PBE gives WMn (space group R-3m) (remark: not the ground state; doubtful: it includes the strain energy of another functional's geometry) a total energy with respect to the Cmmm structure of 247.3 meV atom⁻¹.
MACE-MPA-0 (machine-learned potential) gives ZrSi (space group Pm-3m) a total energy with respect to the Cmmm structure of 162.0 meV atom⁻¹.
MACE-MPA-0 (machine-learned potential) predicts that Mg3ZnO4 (space group R-3m) has a total energy with respect to the Cmmm structure of 4.54 meV atom⁻¹.
SevenNet-0 (machine-learned potential) predicts that ordered W0.5Mo0.5 (space group R-3m, No. 166) has a total energy with respect to the Cmmm structure of 138.3 meV atom⁻¹.
PBE gives AsTaO4 (space group Cmmm, No. 65) (relaxed from P-1) a total energy with respect to the Cmmm structure of 0.00 meV atom⁻¹.
r2SCAN predicts that MoAg (space group R-3m, No. 166) (remark: doubtful: it includes the strain energy of another functional's geometry) has a total energy with respect to the Cmmm structure of 19.02 meV atom⁻¹.
rSCAN gives PbBi (space group Pm-3m, No. 221) (remark: doubtful) a total energy with respect to the Cmmm structure of 4.98 meV atom⁻¹.
PW91 gives B2 CoFe (remark: doubtful: it includes the strain energy of another functional's geometry) a total energy with respect to the Cmmm structure of -47.77 meV atom⁻¹.
MACE-MPA-0 (machine-learned potential) gives MoMn (space group R-3m, No. 166) (remark: not the ground state) a total energy with respect to the Cmmm structure of 212.7 meV atom⁻¹.
WC gives TaW (space group R-3m, No. 166) (remark: doubtful: it includes the strain energy of another functional's geometry) a total energy with respect to the Cmmm structure of 400.9 meV atom⁻¹.
PBE predicts that NbW (space group R-3m, No. 166) (remark: doubtful: it includes the strain energy of another functional's geometry) has a total energy with respect to the Cmmm structure of 459.5 meV atom⁻¹.
MACE-MPA-0 (machine-learned potential) gives FeCo3 (space group Pm-3m, No. 221) a total energy with respect to the Cmmm structure of -0.62 meV atom⁻¹.
PET-OMat-S (machine-learned potential) predicts that AuIn (space group Pm-3m, No. 221) has a total energy with respect to the Cmmm structure of 13.80 meV atom⁻¹.
r2SCAN gives CoAg (space group Pm-3m, No. 221) (remark: doubtful: it includes the strain energy of another functional's geometry) a total energy with respect to the Cmmm structure of 150.7 meV atom⁻¹.
LDA gives ordered Ga0.5Al0.5 (space group Pm-3m, No. 221) (remark: doubtful: it includes the strain energy of another functional's geometry) a total energy with respect to the Cmmm structure of 53.83 meV atom⁻¹.
PBE gives TiSi (space group Fm-3m) (remark: doubtful: it includes the strain energy of another functional's geometry) a total energy with respect to the Cmmm structure of 87.49 meV atom⁻¹.
r2SCAN predicts that TiFeH2 (space group Cmmm, No. 65) (relaxed from P2/m) (remark: not the ground state; doubtful: it includes the strain energy of another functional's geometry) has a total energy with respect to the Cmmm structure of 0.26 meV atom⁻¹.
PBEsol predicts that HfSi (space group Cmcm, No. 63) (remark: doubtful: it includes the strain energy of another functional's geometry) has a total energy with respect to the Cmmm structure of 0.69 meV atom⁻¹.
r2SCAN predicts that BiTaSe4 (space group C2/c) (remark: doubtful: it includes the strain energy of another functional's geometry) has a total energy with respect to the Cmmm structure of -123.8 meV atom⁻¹.
WC predicts that AgZr2 (space group Fd-3m, No. 227) (remark: doubtful: it includes the strain energy of another functional's geometry) has a total energy with respect to the Cmmm structure of -2.46 meV atom⁻¹.
PET-MAD-S 1.6 (machine-learned potential) predicts that Ta2Se5 (space group I4/mmm) has a total energy with respect to the Cmmm structure of 209.7 meV atom⁻¹.
TPSS gives SbNbO4 (space group Pnna, No. 52) (remark: doubtful: it includes the strain energy of another functional's geometry) a total energy with respect to the Cmmm structure of -200.7 meV atom⁻¹.
PBE predicts that Nb2O5 (space group I4/mmm, No. 139) (remark: doubtful: it includes the strain energy of another functional's geometry) has a total energy with respect to the Cmmm structure of 79.52 meV atom⁻¹.
MS2 gives SrLa (space group Pm-3m, No. 221) (remark: doubtful: it includes the strain energy of another functional's geometry) a total energy with respect to the Cmmm structure of 46.49 meV atom⁻¹.